| compound | symmetry | system | theory | remark | E_surf [J m-2] |
|---|---|---|---|---|---|
| Sc5W2C7 (3 0 -1) surface | C2/m, No. 12 | - | r2SCAN+rVV10 | - | 1.66 |
| CuAlSnS4 | Imma | (121) surface | r2SCAN+rVV10 | - | 0.71 |
| Sc2Ir6B (1 1 0) surface | Fm-3m, No. 225 | - | r2SCAN | - | 2.70 |
| ScPd6Sn (1 0 1) surface | P4/mmm, No. 123 | - | r2SCAN | - | 1.61 |
| LuNi4B (11-22) surface | P6/mmm, No. 191 | spin polarization neglected | r2SCAN | - | 2.23 |
| LuY17Ir6O36 (1 2 0) surface | P1, No. 1 | - | r2SCAN | may be polar | 1.56 |
| CuHg2GaS4 (0 1 0) surface | Cm, No. 8 | - | r2SCAN | - | 0.21 |
| Sc2SbSe (0 0 1) surface | Pmmn, No. 59 | - | r2SCAN+rVV10 | - | 0.92 |